Al11O15N (P1) by r²SCAN -> largest Pockels coefficient 0.19 pm/V, largest n3r 1.02 pm/V, largest n3r over the permittivity along the field 0.12 pm/V
InRuO4 (P21/c) by r²SCAN (remark: without LO-TO splitting) -> highest zone-center phonon 748 cm⁻¹